Task: estimate the r2SCAN meta-GGA result for Zr3TiPb2N2 [P3m1].
Answer: magnetic moment 0.00 μB per atom